DFT results

gaseous GeMe(OH)2, name: dihydroxo(methyl)germanium; ωB97M-V without VV10//ωB97X-D3(BJ); dipole moment: 2.02 D
zinc blende SiGe [F-43m], Fe_i, an ordered alloy, charge 0, spin 1, about Td symmetry, nucleus: Ge with 4 Si at 2.40 Å, 4.8 Å from the atom with the most spin, mean of 4 alike; HSE06 hybrid DFT (remark: the isotropic part lacks core polarization); principal ⁷³Ge hyperfine value (smallest in size): 4.21 MHz; principal ⁷³Ge hyperfine value (middle in size): 4.56 MHz; principal ⁷³Ge hyperfine value (largest in size): 4.56 MHz
germanium-doped wurtzite Zn0.67Mg0.33O (2.08% of the cation sites) with 2.08% compensating cation vacancies, zero stress, single Zn30Mg16GeO48 SQS, homogeneous polarization switching via the nonpolar h-BN-like phase; DFT-LDA (remark: the same calculation in r2SCAN+rVV10 missed its lab check; real films switch at far lower fields); intrinsic coercive field from the path's steepest slope (forward): 11.1 MV/cm; intrinsic coercive field from the path's steepest slope (backward): 7.7 MV/cm
amorphous InGaZnO4, 24 Ga atoms, defect-free, quenched sample 8; HSE06 on r²SCAN geometries (remark: such values missed their lab check; a learned potential made the glass); mean size of the quadrupole coupling C_Q of ⁷¹Ga (over all): 17.7 MHz; mean size of the quadrupole coupling C_Q of ⁷¹Ga (over the 19 bonded to 4 O): 16.9 MHz; mean size of the quadrupole coupling C_Q of ⁷¹Ga (over the 5 bonded to 5 O): 20.9 MHz